{"compound": "Mg4RhAu2", "space_group": "R-3m", "method": "r2SCAN", "EFG tensor eigenvalue Vzz for Au [×10²¹ V/m²]": -5.26, "EFG asymmetry parameter η at the Au site": 0.00, "magnitude of the Au quadrupole coupling constant [MHz]": 69.5, "highest nuclear quadrupole resonance frequency of gold [MHz]": 34.8}
{"compound": "manganese cobalt germanide (MnCo3Ge2)", "space_group": "P-3m1, trigonal", "method": "r2SCAN", "E-modulus [GPa]": 166, "universal anisotropic index": 0.70}
{"compound": "mercury aluminum selenide (Hg3Al2Se6)", "space_group": "R3, rhombohedral", "method": "r²SCAN+rVV10", "EFG tensor eigenvalue Vzz for Hg [×10²¹ V/m²]": -18.9, "EFG asymmetry parameter η at the Hg site": 0.46, "magnitude of the Hg quadrupole coupling constant [MHz]": 177, "highest nuclear quadrupole resonance frequency of mercury [MHz]": 91.4}
{"compound": "lithium cobalt iron oxide (Li3Co2Fe2O8)", "space_group": "P-1, triclinic", "method": "r²SCAN+U", "density-of-states mass of conduction electrons [m_e]": 9.3, "Nc at room temperature [cm^-3]": 7.1e+20, "energy distance to the next-lowest conduction band with the same spin orientation [eV]": 0.01, "hole mass [m_e]": 3.7, "m*_DOS,h [m_e]": 4.9, "300 K effective density of valence-band states NV [cm^-3]": 2.8e+20}
{"compound": "MgMnSbO6", "space_group": "P-31c, trigonal", "method": "HSE06", "theoretical energy gap [eV]": 0.14}
{"compound": "CoP2O7", "space_group": "P-1, triclinic", "method": "HSE06", "theoretical energy gap [eV]": 2.54}
{"compound": "indium hafnium fluoride (InHfF6)", "space_group": "Fm-3m, cubic", "method": "r²SCAN shifted to the HSE06 gap", "photovoltaic efficiency limit of a 0.5 μm film from direct optical transitions [%]": 10.5}
{"compound": "Ba3Co(CN)3", "space_group": "P63/m, hexagonal", "system": "mobile electrons", "method": "HSE06+SOC", "Seebeck coefficient at 600 K and a carrier concentration of 1e+18 cm⁻³ [μV K⁻¹]": -597, "Seebeck coefficient at 600 K and a carrier concentration of 1e+19 cm⁻³ [μV K⁻¹]": -400, "Seebeck coefficient at 600 K and a carrier concentration of 1e+20 cm⁻³ [μV K⁻¹]": -214, "Seebeck coefficient at 600 K and a carrier concentration of 1e+21 cm⁻³ [μV K⁻¹]": -82}